Simulation summary

Q: What does HSE06 on r2SCAN+rVV10 geometries give for silicon-doped tetragonal-phase Hf<sub>0.5</sub>Zr<sub>0.5</sub>O<sub>2</sub> (P42/nmc), doping level 6.25% of cation sites (in-plane cell vectors of the polar phase's (001) plane scaled by +2% biaxial strain, own orientation of lowest energy, one special quasi-random Hf<sub>15</sub>Zr<sub>15</sub>Si<sub>2</sub>O<sub>64</sub> cell) (remark: not checked against measurements; the tetragonal cell is distorted, and is tetragonal only on average)?
A: The calculated energy band gap (counting any defect levels) is 5.73 eV.

Task: estimate the B2GP-PLYP-D3(BJ)//ωB97X-D3(BJ) result for the gas-phase ion-pair formation e⁻ + NMe2Pr → CH3NCH2CH2CH3⁺ (rearranged) + CH3⁻ + e⁻ (parent molecule: N,N-dimethylpropylamine) (remark: not checked against measurements).
Answer: thermochemical threshold at 0 K 8.29 eV